DFT results

r2SCAN meta-GGA predicts that NiAu2Sn4 [C2/m] has a heat of formation of -0.15 eV/atom.